Within DFT-r2SCAN, trigonal Pt3Cu2Zn in P-3m1 is found to have an electrons per atom (filled shells, Pt 5d) of 9.3, a band centre from the Fermi level (filled shells, Pt 5d) of -2.95 eV, an electrons per atom (filled shells, Cu 3d) of 9.7, a band centre from the Fermi level (filled shells, Cu 3d) of -2.28 eV, an electrons per atom (filled shells, Zn 3d) of 10 and a band centre from the Fermi level (filled shells, Zn 3d) of -7.04 eV.
Within DFT-r2SCAN, cubic BaBiF7 in Pa-3 is found to have an electrons per atom (filled shells, Ba 5p) of 6.0, a band centre from the valence band top (filled shells, Ba 5p) of -8.27 eV, an electrons per atom (filled shells, Bi 6s) of 1.0, a band centre from the valence band top (filled shells, Bi 6s) of -7.88 eV, an electrons per atom (filled shells, Bi 6p) of 0.8 and a band centre from the valence band top (filled shells, Bi 6p) of -3.47 eV.
Within DFT-r2SCAN, tetragonal Cs3Ga4Al5 in I-4m2 is found to have an electrons per atom (filled shells, Cs 5p) of 5.9, a band centre from the valence band top (filled shells, Cs 5p) of -9.92 eV, an electrons per atom (filled shells, Ga 4s) of 1.1, a band centre from the valence band top (filled shells, Ga 4s) of -6.08 eV, an electrons per atom (filled shells, Ga 4p) of 2.3 and a band centre from the valence band top (filled shells, Ga 4p) of -2.61 eV.
Within r2SCAN+rVV10, C20H14ClN in P-1 is found to have an electrons per atom (filled shells, C 2p) of 2.8, a band centre from the valence band top (filled shells, C 2p) of -4.64 eV, an electrons per atom (filled shells, H 1s) of 0.7, a band centre from the valence band top (filled shells, H 1s) of -5.48 eV, an electrons per atom (filled shells, N 2p) of 3.5 and a band centre from the valence band top (filled shells, N 2p) of -3.17 eV.
rhombohedral ScNi12B6 in R-3m was studied in DFT-r2SCAN, where its electrons per atom (filled shells, Sc 3d) equals 1.7, its band centre from the Fermi level (filled shells, Sc 3d) equals -2.44 eV, its electrons per atom (filled shells, Ni 3d) equals 8.8, its band centre from the Fermi level (filled shells, Ni 3d) equals -2.54 eV, its electrons per atom (filled shells, B 2p) equals 2.7 and its band centre from the Fermi level (filled shells, B 2p) equals -4.77 eV.
tetragonal Sr2Au3Zn4Bi in P-4m2 was studied in DFT-r2SCAN, where its electrons per atom (filled shells, Au 5d) equals 9.8, its band centre from the Fermi level (filled shells, Au 5d) equals -4.82 eV, its electrons per atom (filled shells, Zn 3d) equals 10, its band centre from the Fermi level (filled shells, Zn 3d) equals -7.60 eV, its electrons per atom (filled shells, Bi 6s) equals 1.9 and its band centre from the Fermi level (filled shells, Bi 6s) equals -11.39 eV.
Within DFT-r2SCAN, tetragonal Ir3CuGa4 in I4/mmm is found to have an electrons per atom (filled shells, Ir 5d) of 8.1, a band centre from the Fermi level (filled shells, Ir 5d) of -3.32 eV, an electrons per atom (filled shells, Cu 3d) of 9.7, a band centre from the Fermi level (filled shells, Cu 3d) of -3.63 eV, an electrons per atom (filled shells, Ga 4s) of 1.0 and a band centre from the Fermi level (filled shells, Ga 4s) of -8.28 eV.
Within DFT-r2SCAN, Cu2AuAl in P4/mmm is found to have an electrons per atom (filled shells, Cu 3d) of 9.8, a band centre from the Fermi level (filled shells, Cu 3d) of -3.24 eV, an electrons per atom (filled shells, Au 5d) of 9.6, a band centre from the Fermi level (filled shells, Au 5d) of -5.80 eV, an electrons per atom (filled shells, Al 3p) of 2.7 and a band centre from the Fermi level (filled shells, Al 3p) of -4.28 eV.
tetragonal K2PaTaO6 in P4mm was studied in DFT-r2SCAN, where its electrons per atom (filled shells, K 3p) equals 6.0, its band centre from the valence band top (filled shells, K 3p) equals -11.65 eV, its electrons per atom (filled shells, Pa 6d) equals 1.7, its band centre from the valence band top (filled shells, Pa 6d) equals -2.98 eV, its electrons per atom (filled shells, Pa 5f) equals 1.5 and its band centre from the valence band top (filled shells, Pa 5f) equals -1.81 eV.
YCuOTe in P4/nmm was studied in DFT-r2SCAN, where its electrons per atom (filled shells, Y 4d) equals 1.4, its band centre from the valence band top (filled shells, Y 4d) equals -4.78 eV, its electrons per atom (filled shells, Cu 3d) equals 9.9, its band centre from the valence band top (filled shells, Cu 3d) equals -2.52 eV, its electrons per atom (filled shells, O 2p) equals 4.9 and its band centre from the valence band top (filled shells, O 2p) equals -4.66 eV.
triclinic C28H36O2S4Si2 in P-1 was studied in r2SCAN+rVV10, where its electrons per atom (filled shells, O 2p) equals 4.5, its band centre from the valence band top (filled shells, O 2p) equals -4.93 eV, its electrons per atom (filled shells, S 3p) equals 3.8 and its band centre from the valence band top (filled shells, S 3p) equals -4.20 eV.
orthorhombic TiVS2 in Pmma was studied in DFT-r2SCAN, where its electrons per atom (filled shells, Ti 3d) equals 2.9, its band centre from the Fermi level (filled shells, Ti 3d) equals -2.40 eV, its electrons per atom (filled shells, V 3d) equals 3.9, its band centre from the Fermi level (filled shells, V 3d) equals -2.12 eV, its electrons per atom (filled shells, S 3p) equals 4.8 and its band centre from the Fermi level (filled shells, S 3p) equals -5.26 eV.
orthorhombic La4NiPt3 in Pmm2 was studied in DFT-r2SCAN, where its electrons per atom (filled shells, La 5d) equals 2.1, its band centre from the Fermi level (filled shells, La 5d) equals -2.51 eV, its electrons per atom (filled shells, La 4f) equals 0.2, its band centre from the Fermi level (filled shells, La 4f) equals -2.27 eV, its electrons per atom (filled shells, Ni 3d) equals 8.9 and its band centre from the Fermi level (filled shells, Ni 3d) equals -1.56 eV.
Within DFT-r2SCAN, orthorhombic Mg3NiRh2 in Cmmm is found to have an electrons per atom (filled shells, Ni 3d) of 9.1, a band centre from the Fermi level (filled shells, Ni 3d) of -1.32 eV, an electrons per atom (filled shells, Rh 4d) of 8.9 and a band centre from the Fermi level (filled shells, Rh 4d) of -1.87 eV.
Within DFT-r2SCAN, monoclinic Ba3Au3Zn8 in C2/m is found to have an electrons per atom (filled shells, Ba 5p) of 6.0, a band centre from the Fermi level (filled shells, Ba 5p) of -13.82 eV, an electrons per atom (filled shells, Au 5d) of 9.8, a band centre from the Fermi level (filled shells, Au 5d) of -4.81 eV, an electrons per atom (filled shells, Zn 3d) of 10 and a band centre from the Fermi level (filled shells, Zn 3d) of -7.51 eV.
tetragonal Pd4Pt4Ag in I4/mmm was studied in DFT-r2SCAN, where its electrons per atom (filled shells, Pd 4d) equals 9.3, its band centre from the Fermi level (filled shells, Pd 4d) equals -2.55 eV, its electrons per atom (filled shells, Pt 5d) equals 9.0, its band centre from the Fermi level (filled shells, Pt 5d) equals -3.03 eV, its electrons per atom (filled shells, Ag 4d) equals 9.8 and its band centre from the Fermi level (filled shells, Ag 4d) equals -4.18 eV.
tetragonal TaCo9Al2 in P4/mmm was studied in DFT-r2SCAN, where its electrons per atom (filled shells, Ta 5d) equals 4.1, its band centre from the Fermi level (filled shells, Ta 5d) equals -3.48 eV, its electrons per atom (filled shells, Co 3d) equals 7.8, its band centre from the Fermi level (filled shells, Co 3d) equals -2.89 eV, its electrons per atom (filled shells, Al 3p) equals 2.7 and its band centre from the Fermi level (filled shells, Al 3p) equals -4.31 eV.
tetragonal NdCoSi3 in I4mm was studied in DFT-r2SCAN, where its electrons per atom (filled shells, Nd 5d) equals 2.5, its band centre from the Fermi level (filled shells, Nd 5d) equals -3.51 eV, its electrons per atom (filled shells, Co 3d) equals 8.1, its band centre from the Fermi level (filled shells, Co 3d) equals -2.20 eV, its electrons per atom (filled shells, Si 3p) equals 2.7 and its band centre from the Fermi level (filled shells, Si 3p) equals -4.00 eV.
orthorhombic Ac2BrF5 in Immm was studied in DFT-r2SCAN, where its electrons per atom (filled shells, Ac 6d) equals 0.9, its band centre from the valence band top (filled shells, Ac 6d) equals -3.15 eV, its electrons per atom (filled shells, Ac 5f) equals 0.4, its band centre from the valence band top (filled shells, Ac 5f) equals -2.66 eV, its electrons per atom (filled shells, Br 4p) equals 5.4 and its band centre from the valence band top (filled shells, Br 4p) equals -0.48 eV.
Within DFT-r2SCAN, Ba3AgSn in P21/m is found to have an electrons per atom (filled shells, Ba 5p) of 6.0, a band centre from the Fermi level (filled shells, Ba 5p) of -14.54 eV, an electrons per atom (filled shells, Ag 4d) of 9.9, a band centre from the Fermi level (filled shells, Ag 4d) of -5.07 eV, an electrons per atom (filled shells, Sn 5s) of 1.7 and a band centre from the Fermi level (filled shells, Sn 5s) of -6.69 eV.
Within DFT-r2SCAN, monoclinic K3Sc2InO6 in C2/m is found to have an electrons per atom (filled shells, In 5p) of 0.7, a band centre from the valence band top (filled shells, In 5p) of -2.44 eV, an electrons per atom (filled shells, O 2p) of 5.1 and a band centre from the valence band top (filled shells, O 2p) of -1.28 eV.
tetragonal NdMnSbO in P4/nmm was studied in DFT-r2SCAN, where its electrons per atom (filled shells, Sb 5p) equals 4.2, its band centre from the valence band top (filled shells, Sb 5p) equals -2.50 eV, its electrons per atom (filled shells, O 2p) equals 4.8 and its band centre from the valence band top (filled shells, O 2p) equals -4.19 eV.
Within DFT-r2SCAN, orthorhombic Co6NiRh in Amm2 is found to have an electrons per atom (filled shells, Co 3d) of 7.7, a band centre from the Fermi level (filled shells, Co 3d) of -2.96 eV, an electrons per atom (filled shells, Ni 3d) of 8.8, a band centre from the Fermi level (filled shells, Ni 3d) of -2.35 eV, an electrons per atom (filled shells, Rh 4d) of 8.4 and a band centre from the Fermi level (filled shells, Rh 4d) of -3.31 eV.
tetragonal BaBi4O6Cl2 in I4/mmm was studied in r2SCAN+rVV10, where its electrons per atom (filled shells, Ba 5p) equals 5.9, its band centre from the Fermi level (filled shells, Ba 5p) equals -10.35 eV, its electrons per atom (filled shells, Bi 6s) equals 1.7, its band centre from the Fermi level (filled shells, Bi 6s) equals -9.93 eV, its electrons per atom (filled shells, Bi 6p) equals 1.5 and its band centre from the Fermi level (filled shells, Bi 6p) equals -4.67 eV.